Q: What does r2SCAN molecular dynamics give for the recoil ejection of Br from the surface of bromine-modified silicon (100) (starting surface: clean, p(2×2) asymmetric dimers, amount added: 8.5 atoms/nm²) (outermost Br coordinated to 1 Si of the surface, one run after a 3.668 eV kick straight out along the normal, lateral cell area 1.18 nm², 0 K)?
A: The angle of departure from the surface normal as the recoiling Br3Si comes clear is 16 degrees, the lateral center-of-mass kinetic energy of Br3Si upon detachment from the surface is 0.03 eV, the kinetic part of the Br3Si rovibrational energy at escape is 0.40 eV, the kinetic energy E_k of the slab as the Br3Si comes free of the surface is 0.32 eV and the largest substrate-atom displacement u_max at the instant the emitted Br3Si gets clear is 1.45 angstrom.

Q: What does r2SCAN molecular dynamics give for the recoil ejection of WH from the surface of (110)-oriented tungsten with 10.6 × 10¹⁴ hydrogen atoms/cm² added to its bare surface (WH with its shared ligands kicked outward normal to the surface, its W bonded to 10 surface W and 2 surface H atoms, its H atoms making 2 bonds to surface W, W 1.06 Å under the uppermost atom, 0.85 nm², 0 K, one run at 11.46 eV recoil)?
A: The ejection angle from the surface normal as the W clears the surface is 28 degrees, the tangential kinetic energy of the tungsten atom as it breaks free of the surface is 0.16 eV, the slab kinetic energy at the moment of W escape is 0.69 eV and the greatest atomic displacement in the substrate at the instant the recoiling W escapes is 0.37 angstrom.